layered perovskite NiK$_2$F$_4$ | PBE0 | calculated bandgap 7.14 eV
α-quartz SiO$_2$ in P3$_2$21, no. 154, +1% equibiaxial strain in (0001) | GGA-PBEsol | ε$_{zz}$ (z normal to the (0001) plane) -0.117 %
Mo2SSe3, sheet, +1.5% uniaxial strain along a shortest lattice vector | GGA-PBEsol | a-axis length 3.283 Å | cell length b 5.579 Å | nearest-neighbor distance averaged over all atoms 2.451 Å | thickness excluding van der Waals radii 3.365 Å | shortest S nearest-neighbour distance 2.385 Å | distance from sulfur to the furthest atom in its first coordination sphere 2.403 Å
ordered W$_{0.5}$Mo$_{0.5}$S$_2$, freestanding sheet | PET-OMat-S+D3(BJ) (machine-learned potential) | lowest zone-center optical phonon frequency (negative if imaginary) 146.5 cm^-1
Al$_3$AsSb$_2$ in I-4m2, no. 119 | GGA-PBEsol | atomic volume 27.0 Å³ per atom
Sn$_8$S$_2$Se$_3$Te$_3$ in Pmm2, no. 25 | SevenNet-l3i5 (machine-learned potential) | atomic volume 29.4 Å³ per atom
SnB$_2$CrO$_6$ in P-1, no. 2 | r²SCAN | magnetic moment per atom 0.00 μB/atom
KFe2BiAs in I4mm, +2.25% biaxial strain in the (100) plane, other dimensions held | GGA-PBEsol | mean density of states in a window of roughly ±0.2 eV centred on E$_F$ 0.538 states/eV per atom | spin polarisation in the vicinity of the Fermi level 20.46 % | maximum site-projected spin moment 1.891 Bohr magnetons | strain energy E$_s$ 4.683 meV atom⁻¹ | mean biaxial stress (tension positive) 1.586 GPa
ordered PtGe$_{0.25}$Si$_{0.75}$ in Pm, no. 6, uniaxial strain ε = -2% along [100] | GGA-PBEsol | a-axis length 5.517 Å | cell length b 3.658 Å | lattice parameter c 5.992 Å | ρ 12.87 g/cm^3 | nearest-neighbor distance averaged over all atoms 2.422 Å | shortest Ge nearest-neighbour distance 2.492 Å
HfCrSb2 in P-3m1 | SevenNet-l3i5 (machine-learned potential) (remark: not the ground state) | lowest zone-center optical phonon frequency (negative if imaginary) 116.4 cm^-1
perovskite TaKO$_3$, +2.4% equibiaxial strain in (111) | r²SCAN (remark: doubtful) | hole eff. mass (directional harmonic avg.) 1.527 mₑ
Si$_3$Sb$_4$ in P6$_3$/m, no. 176, uniaxial strain ε = +3% along [1-100] | GGA-PBEsol | atomic volume 31.8 Å³ per atom
defect chalcopyrite CdIn2Te4 in I-4, on the lattice of CdGa2Te4 | GGA-PBE | lowest zone-center optical phonon frequency (negative if imaginary) 44.30 cm^-1
CdS in F-43m, no. 216, with the lattice vectors of CdSe | PBE0 | calculated E$_g$ (direct) 2.280 eV; vs expt.: unstrained CdS (zincblende, F-43m): band gap = 2.4 eV (300 K, direct)
ordered WS$_{0.5}$Se$_{1.5}$ in Pmn2$_1$, no. 31, sheared by +5.4% between the [100] and [010] axes | HSE06@PBE | calculated E$_g$ (direct) 1.677 eV
Nb5Al2C3 in R-3m, +2.25% biaxial strain in the (0001) plane | GGA-PBEsol | ε$_{zz}$ (z normal to the (0001) plane) -1.809 %
InNaO$_2$ in R-3m, no. 166, +1.6% equibiaxial strain in (0001) | HSE06@PBE | calculated E$_g$ (direct) 3.222 eV; vs expt.: unstrained InNaO2 (R-3m): band gap = 3.9 eV (powder)
ordered W$_{0.5}$Mo$_{0.5}$N in Imm2, no. 44, uniaxial strain ε = -1% along [100] | GGA-PBEsol (remark: doubtful: the average over energy may be far from the value at the Fermi level itself, and can even change the other way) | mean density of states in a window of roughly ±0.2 eV centred on E$_F$ 0.422 states/eV per atom
ordered Al0.6In0.2Ga0.2N in R3m, No. 160 | LDA | calculated bandgap 2.45 eV
polar orthorhombic ZrO$_2$ | GGA-PBE (remark: doubtful: it includes the strain energy of another functional's geometry) | ΔE$_f$ -3.38 eV/atom; vs expt.: ZrO2 (baddeleyite, P21/c): formation enthalpy = -258.2 kcal/mol, or -3.732 eV/atom
Nb$_2$TaTiN$_4$ in P4/mmm, no. 123, under an applied pressure of 3 GPa | GGA-PBE | mean density of states in a window of roughly ±0.2 eV centred on E$_F$ 0.460 states/eV per atom
TiS$_2$ in P-3m1, no. 164, uniaxial strain ε = -2.4% along [1-100] | LDA | lowest zone-center optical phonon frequency (negative if imaginary) 199.4 cm^-1
rhombohedral Bi | GGA-PBE | arithmetic mean of the Voigt and Reuss shear moduli 10.83 GPa | aggregate Young's modulus Y (VRH) 28.97 GPa | c$_{11}$ 66.01 GPa | c$_{12}$ 24.78 GPa | c$_{13}$ 20.01 GPa | c$_{33}$ 29.64 GPa; vs expt.: shear modulus = 12 GPa (cast), Young's modulus = 32 GPa (in tension), C11 = 63.5 GPa (single crystal, 301 K, adiabatic), C12 = 24.7 GPa (trigonal, single crystal, 293 K, ultrasonic), C13 = 24.5 GPa (trigonal, single crystal, 293 K, ultrasonic), C33 = 38.2 GPa (single crystal, 298 K, adiabatic)
CoHgAsBr in P3m1 | GGA-PBEsol (remark: doubtful) | mean density of states in a window of roughly ±0.2 eV centred on E$_F$ 0.402 states/eV per atom